{"compound": "Si(110) covered with hydrogen except at the reacting site", "system": "band of the Si-H stretch of SiH bonded to three Si (2 modes per cell) beside the reacting site before the step SiHCl3(g) → SiHCl2* + Cl* (at two bonded surface atoms (bare Ge and bare Ge)), slab model with a cell area of 1.3 nm²", "method": "r2SCAN+rVV10", "mean internuclear distance r of the bonds taking part in the stretch [Å]": 1.493, "Cartesian interatomic force constant along the bond [eV/Å²]": 15.9}
{"compound": "4H-carborundum", "system": "boron substitutional on carbon neighboring a missing silicon atom, hexagonal Si site plus cubic (k) C site, M(q = -1) = 2 μ_B, M(q = -2) = 1 μ_B", "method": "r2SCAN meta-GGA", "remark": "the same atoms are lower as another defect; such barriers missed their lab check, and real ones can be far lower", "Marcus barrier height for electron trapping at the defect with charge -1 [eV]": 0.08, "Marcus activation energy for hole capture by the defect in charge state -2 [eV]": 2.29}
{"compound": "transfer of one hydrogen atom from a ligand of adsorbed Ir(acac)3 onto the Ir(100) surface to leave adsorbed Ir(CH3C(O)CHC(CH2)O)(acac)2", "system": "acac: acetylacetonate", "method": "RPBE//rev-vdW-DF2", "remark": "this method puts whole depositions too far uphill", "reaction energy E_rxn, non-interacting separate adsorbates [eV]": -0.23}
{"compound": "the reaction 3 MoBr4(g) + 5 SiH3CH3(g) → Mo3Si(s) + 4 SiHBr3(g) + 11/2 H2(g) + 5 CH3(g)", "method": "RPBE//rev-vdW-DF2", "remark": "this method missed its lab check, putting depositions too far uphill", "ZPE-uncorrected reaction energy (electronic energies only) [eV]": 3.90, "reaction free energy at 200 °C with each gas at 1 bar [eV]": -0.25, "reaction free energy at 300 °C with each gas at 1 bar [eV]": -0.97, "reaction free energy at 400 °C with each gas at 1 bar [eV]": -1.69}
{"compound": "Ni3Si", "space_group": "Pm-3m", "system": "Sc on Si's site, rich limits set by the pure elements or spontaneous vacancies, ignoring other compounds", "method": "RPBE on r2SCAN geometries", "remark": "not checked against measurements", "defect formation energy of dissolved Sc, Ni-rich chemical potentials, bulk Sc reference [eV]": -1.16, "defect formation energy of dissolved Sc, Si-rich chemical potentials, bulk Sc reference [eV]": 0.54}
{"compound": "β-trisilicon tetranitride", "space_group": "P63/m", "system": "germanium substitutional on silicon neighboring a hafnium substitutional on silicon, charge -1, spin 1/2, about C1 symmetry, nucleus: N with 3 Si at 1.72 to 1.76 Å, 3.18 Å from the atom with the most spin", "method": "r2SCAN on HSE06 geometries", "remark": "this charge is never the stable one; in a test radical the isotropic part was over 25% off the all-electron value", "isotropic part of the nitrogen-14 hyperfine tensor [MHz]": 37.6, "¹⁴N dipolar HFCC A_dip (A∥ = A_iso + 2A_dip) [MHz]": 1.94}
{"compound": "bilayer of H-MoSeTe (Se-Mo-Te from the bottom) on H-MoSeTe (Te-Mo-Se from the bottom) sliding from AbA BcB to AbA CaC stacking", "system": "bottom-up stacking notation, uppercase anions", "method": "DFT-LDA", "remark": "not checked against measurements", "FK-model line energy of a shear stacking boundary [eV/nm]": 1.089, "tensile domain-wall energy per unit length in the FK model [eV/nm]": 1.723, "domain wall width w_tensile (FK model) [nm]": 5.03}
{"compound": "thermal ALD of NiSi on Ni/Si-terminated NiSi(010) (axes b < a < c) from Ni(EtCp)2, then SiH3N(CH3)2", "system": "doses: 10 Pa for 2 s then 100 Pa for 10 s, with 5 s purges", "method": "a mean-field microkinetic model on RPBE//rev-vdW-DF2 (worse than guessing on published processes)", "remark": "this model missed its lab check; may include a sideways shift of the top layer, which this method favours; growth from the precursor alone may be false; the model has no sink for the precursor's carbon, so any that stays limits growth; no growth of NiSi; that may be false, as this functional puts deposition too far uphill; not yet steady", "net Ni deposition per ALD cycle at 100 °C [atoms/nm²]": 0.00, "net Si deposition per ALD cycle at 100 °C [atoms/nm²]": 0.00}
{"compound": "Cl replacing Cu at the Σ5 [001](310) symmetrical tilt boundary of fcc Cu", "system": "GB coverage of one Cl atom per 0.20 nm², uniaxial strain along the GB normal at 0 K with no lateral strain, 40-site bicrystal supercell, shortest dimension 3.6 Å, 12 Å between GBs, zero strain at the solute-free bicrystal length, positive in tension", "method": "RPBE", "normal stress under 0% tensile strain [GPa]": -4.8, "normal stress under 3% tensile strain [GPa]": -0.6, "normal stress under 6% tensile strain [GPa]": 2.9, "normal stress under 9% tensile strain [GPa]": 5.5, "normal stress under 9.75% tensile strain [GPa]": 5.9, "normal stress under 10.5% tensile strain [GPa]": 5.2}
{"compound": "amorphous InGaO_x (In/Ga = 2/1)", "system": "O atom (bonded to 3 In and 1 Ga; 2.68 Å from the defect) at interstitial H (charge -1; as H on metal; nearest metals In at 1.8 Å, In at 1.8 Å, Ga at 3.0 Å, Ga at 3.1 Å and In at 3.3 Å)", "method": "LAK on r2SCAN geometries", "remark": "such values missed their lab check; a learned potential made the glass; usually not the lowest form at this charge", "¹⁷O quadrupolar coupling constant C_Q [MHz]": -2.32}
{"compound": "Pd/W(100) (single adatom)", "method": "r2SCAN+rVV10", "remark": "the slab's magnetism may be an artefact", "shortest adatom–W bond length at the saddle point of the hop with the lowest activation energy [Å]": 2.53, "transition-state height above the clean surface's topmost atom, for the lowest-barrier hop [Å]": 1.93, "Bader charge at the saddle point of the lowest-barrier hop [e]": -0.55, "magnitude of the adatom's Hirshfeld spin moment at the transition state of the lowest-barrier hop [Bohr magnetons]": 0.00}
{"compound": "IrSi (iridium monosilicide)", "space_group": "Pnma", "system": "P trapped at a vacancy of Si, 6 Ir and 2 Si around the P atom, energy to form the vacancy counted, P2 gas as the P source, removed Si placed in a pure Si reservoir", "method": "RPBE on rescaled r2SCAN geometries", "remark": "not checked against measurements", "E_sol (no ZPE) [eV]": -0.30, "solution energy including r2SCAN zero-point energy [eV]": -0.26}
{"compound": "amorphous In-Ga-Zn oxide (In:Ga:Zn = 3:1:1)", "system": "O atom (neighbours Ga at 1.89 Å (which has 4 O), In at 2.17 Å (6 O), In at 2.20 Å (6 O), In at 2.29 Å (5 O)), defect-free, quenched sample 6", "method": "r2SCAN ΔSCF", "remark": "not checked against measurements; a learned potential made the glass", "E_B(O 1s) − ⟨E_B(O 1s, defect-free film)⟩ [eV]": -0.02}
{"compound": "free-standing slab model of the anatase (I41/amd) TiO2 (101) surface containing 6 cation layers", "system": "2×1 lateral cell (39 Å²), no adsorbates, 1 substitutional Al at Ti sites and 1 H_i, dopants in the subsurface cation layer", "method": "r2SCAN+rVV10", "remark": "this method missed its lab check", "E_seg (referenced to the film center, negative if favorable) [eV per Al]": -0.090}
{"compound": "non-crystalline InGaZnO4", "system": "O atom (bonded to 1 In, 1 Ga and 1 Zn; 2.79 Å from the defect) at an O vacancy holding one H (charge -1; as H on metal; the missing O was bonded to 2 In, 1 Ga and 1 Zn; nearest metals In at 1.8 Å, Zn at 1.9 Å, Ga at 2.3 Å, In at 2.6 Å and Zn at 3.0 Å)", "method": "r2SCAN meta-GGA", "remark": "not checked against measurements; a learned potential made the glass; it may ionize in a larger cell; metals trap two of the electrons, and in HSE06 such forms are almost never as stable as charge +1; without the cell's charged background, about 0.2 eV higher per unit of positive charge; with the core hole its sign may differ", "ΔE_B(O 1s, initial state) with respect to the pristine-film O average [eV]": -0.42, "initial-state chemical shift of the O 1s XPS binding energy from the same atom's defect-free value [eV]": -0.15}
{"compound": "the reaction COOH* → CO2* + H* on Al/Ru-terminated RuAl(110)", "method": "harmonic transition-state theory on r2SCAN+rVV10//rev-vdW-DF2", "remark": "the same calculation in rev-vdW-DF2 missed its lab check on barriers; the slab's lower magnetic state isn't used", "log10 k_f(200 °C) in s⁻¹": 4.3, "log10 k_f(300 °C) in s⁻¹": 5.9, "log10 k_f(400 °C) in s⁻¹": 7.0, "log10(k_rev/s⁻¹) at 300 °C, per site at unit coverages": 1.2}
{"compound": "bare (11-20) face of AlN", "system": "reaction AlCl3(g) → AlCl2* + Cl* (dissociative adsorption; AlCl2 goes to the N atom and Cl to the Al atom) at two bonded surface atoms (bare Al and bare N), computational cell spanning 1.07 nm^2", "method": "transition-state theory on r2SCAN+rVV10", "remark": "this method missed its lab check on barriers", "base-10 logarithm of the forward reaction rate (s⁻¹ per vacant site) for the gaseous reactant at 1 Torr and 1350 °C": 3.3, "base-10 logarithm of the forward reaction rate (s⁻¹ per vacant site) for the gaseous reactant at 1 Torr and 1600 °C": 3.0, "log10 of the first-order rate constant in s⁻¹ for barrier crossing from the adsorbed state at 1100 °C": 2.0, "log10 of the first-order rate constant in s⁻¹ for barrier crossing from the adsorbed state at 1350 °C": 3.7, "log10 of the first-order rate constant in s⁻¹ for barrier crossing from the adsorbed state at 1600 °C": 4.9}
{"compound": "bare (111)-oriented nickel surface", "system": "ordered monolayer of the carboxylic acid C13H26O2 (R-COOH → RCOO* + ½ H2, R = dodecyl), grafting density 3.85 molecules/nm², 1 per simulation cell", "method": "rev-vdW-DF2", "remark": "not checked against measurements", "reaction energy per molecule relative to the uncoated surface and gas-phase molecules (negative = favorable) [eV]": -1.80, "SAM formation energy per area vs the unfunctionalized surface and gas-phase precursor (favorable when negative) [eV/nm²]": -6.9, "Φ_bare [eV]": 5.37}
{"compound": "IrO2 (iridium(IV) oxide)", "space_group": "P42/mnm", "system": "vacancy-mediated migration of chromium, Ir sublattice, paired with V_Ir, rich limits at the elemental references or the onset of spontaneous vacancy formation, other compounds not considered", "method": "optB86b-vdW on r2SCAN geometries", "remark": "the same calculation in r2SCAN missed its lab check; diffusion in real samples may be far faster", "activation energy of diffusion with equilibrium vacancies, Ir-rich [eV]": 7.30, "activation energy of diffusion with equilibrium vacancies, O-rich [eV]": 4.46}
{"compound": "HfO2 (hafnium(IV) oxide)", "space_group": "Pca21", "system": "yttrium substitutional on hafnium neighboring a missing oxygen atom, charge +2, spin 1/2, on the O site with 3 Hf at a mean 2.10 Å, about C1 symmetry, nucleus: O with 3 Hf at 2.11 to 2.17 Å and 1 Y at 2.82 Å, 2.63 Å from the atom with the most spin", "method": "r2SCAN on HSE06 geometries", "remark": "the electron may be partly the host's own; in a test radical the isotropic part was over 25% off the all-electron value", "isotropic hyperfine interaction with the oxygen-17 nucleus [MHz]": -9.97, "electron–nuclear dipolar coupling constant T for ¹⁷O (A∥ = A_iso + 2T) [MHz]": -6.90}
{"compound": "Ru(0001), with a quarter layer of O in hcp hollows (2×2)", "system": "surface Ru atom (bonded to H and 9 Ru, and to C and Mo of the adsorbate; 1.1 Å below the adsorbate-free surface's top heavy atom) beside intact adsorbed Mo(C6H6)2, coverage 0.99 per nm²", "method": "r2SCAN+rVV10", "remark": "partly dissociated, with a bond stretched by over 18%; at best metastable, as a reacted form is lower; a bond of the surface opens", "bond length d(Ru-H) [Å]": 1.89, "shortest Ru–Ru bond [Å]": 2.63, "length of the longest ruthenium–ruthenium bond [Å]": 2.76, "Ru–C(ads) bond length [Å]": 2.45, "Ru–Mo(ads) bond length [Å]": 2.90}
{"compound": "adlayer of Cp on Al-terminated NiAl(100)", "system": "periodic surface cell of 1.0 square nanometres", "method": "rev-vdW-DF2", "remark": "not checked against measurements", "mean energy of formation per adsorbate from CH4(g) and H2(g) at 1.0 per nm² [eV]": 3.73, "mean energy of formation per adsorbate from CH4(g) and H2(g) at 2.0 per nm² [eV]": 3.78, "mean energy of formation per adsorbate from CH4(g) and H2(g) at 3.0 per nm² [eV]": 3.83, "mean energy of formation per adsorbate from CH4(g) and H2(g) at 4.0 per nm² [eV]": 4.49}
{"compound": "clean Si0.5Ge0.5(001)-2×1", "system": "band of the symmetric C-H stretch of CH3 bonded to Si (one mode per cell) at the reacting site after the step SiH3CH3(g) → SiH2CH3* + H* (at the two atoms of one dimer (bare Si and bare Si)), 2.5 nm² cell", "method": "rev-vdW-DF2", "remark": "the product may have lower forms", "mean internuclear distance r of the bonds taking part in the stretch [Å]": 1.102}
{"compound": "2H-MoSe2 (P63/mmc) substitutionally doped with rhenium to 6.7×10²⁰ cm⁻³ (4.17% of the molybdenum sites)", "system": "layered crystal in bulk form, neutral dopant superlattice, r2SCAN+rVV10 cell parameters of the undoped host, SOC excluded", "method": "TASK on r2SCAN+rVV10 geometries", "remark": "the same calculation in HSE06 missed its lab check", "theoretical change in E_g on adding as many electrons to the undoped host in jellium [eV]": -0.007}
{"compound": "Ge(110), with one H on each top Ge atom", "system": "etch step (*Ge)(*GeH)2GeH + H2(g) → (*GeH)2GeH2 + *GeH (H2 breaking the Ge-Ge back bond), 1.36 nm² cell", "method": "r2SCAN+rVV10", "ZPE correction to E_a (adsorbed state → TS) [eV]": 0.03, "vibrational zero-point correction to the saddle-point energy relative to the infinitely separated reactants [eV]": 0.06, "zero-point contribution to the adsorption energy of the reactant [eV]": 0.03, "zero-point energy correction to the reaction energy relative to the separated reactants [eV]": 0.13}
{"compound": "Zn/W co-doped rocksalt GaN with 25% Zn and 8.33% W on the cation sites", "system": "stress-free, Ga32Zn12W4N48 SQS supercell, one configuration", "method": "r2SCAN+rVV10", "cell volume normalised by the number of cation sites [Å^3]": 19.41}
{"compound": "fifth transition state in the aqueous cleavage of the Si-N bond of Si(NH2)2(OH)-N(SiH3)2 (a cluster model of silicon nitride) by F⁻ with NH4⁺", "system": "3 further explicit waters, etchant at 1 mol/L, its parts already together, associative path; at this point: Si-N breaks", "method": "B3LYP-D4/C-PCM", "silicon–nitrogen separation along the bond to the leaving group [Å]": 2.495, "absolute value of the imaginary frequency [cm⁻¹]": 103}
{"compound": "MoP", "space_group": "P-6m2", "system": "dissolved Au, rich limits set by the pure elements or spontaneous vacancies, ignoring other compounds", "method": "optB86b-vdW on r2SCAN geometries", "remark": "not checked against measurements", "activation energy for interstitial diffusion at equilibrium under Mo-rich conditions, referenced to the most stable site [eV]": 6.27, "activation energy for interstitial diffusion at equilibrium under P-rich conditions, referenced to the most stable site [eV]": 6.17}
{"compound": "clean c-TaN(100) with a distorted structure", "system": "surface Ta atom (bonded to 5 N and H, and to C of the adsorbate; 0.6 Å below the adsorbate-free surface's top heavy atom) beside intact adsorbed GaEt3, areal coverage of 0.65 per square nanometer", "method": "r2SCAN+rVV10", "remark": "the thin slab distorts; the surface is metastable, as it has a lower form", "shortest Ta–N bond length [Å]": 2.19, "d_max(Ta–N) [Å]": 2.40, "bond length d(Ta-H) [Å]": 2.26, "Ta–C(ads) bond length [Å]": 2.70}
{"compound": "interstitial H in amorphous In-W-Zn-O with an In:W:Zn atomic ratio of 3:1:2", "system": "mean of the values at the individual sites", "method": "HSE06 hybrid DFT", "remark": "a learned potential made the glass; not checked against measurements; leaves out levels buried in the valence band, so may be too shallow", "occupied KS defect state energy referenced to the conduction-band minimum in the -1 charge state, as OH beside two trapped electrons [eV]": -1.51}
{"compound": "ZnSe (F-43m) with Cu on 3.12% of the Zn sites (6.9×10²⁰ cm⁻³)", "system": "periodic array of neutral dopants, at the undoped r2SCAN lattice, no spin-orbit coupling", "method": "TASK on r2SCAN geometries", "remark": "not checked against measurements; its carriers are neither clearly free nor bound", "shift of the conduction band minimum on doping, referenced to the host atomic cores [eV]": 0.034, "spectral weight retained by the conduction band edge [%]": 100, "copper character of the conduction band edge [%]": 0.8, "CBM exchange splitting ΔE_ex (minority − majority) [eV]": 0.005}
{"compound": "cubic gallium monophosphide", "system": "cadmium substitutional on gallium neighboring a zinc substitutional on gallium, most favourable atomic arrangement for each defect charge", "method": "HSE06 hybrid DFT", "remark": "the pair may not be bound; not checked against measurements", "ΔV_rel (q = -2, E_F = E_V) [Å^3]": 9.1, "defect relaxation volume in charge state -2 at E_F = E_CBM [Å^3]": 15.6, "minimum dE_f/dε over defect orientations for biaxial tensile strain in the (001) plane, q = -2, E_F at the VBM [meV/%]": -60, "biaxial strain coefficient of the defect formation energy ((001) plane, tensile positive), highest value over all orientations, charge state -2, Fermi energy at the valence-band edge [meV/%]": -52, "dE_f/dε for uniaxial stress ∥ [110] (ε > 0 in tension, q = -2, E_F = E_VBM, min. over orientations) [meV/%]": -29, "maximum strain derivative of the defect formation energy over orientations, uniaxial tension along [110], charge state -2, Fermi level at the VBM [meV/%]": -25}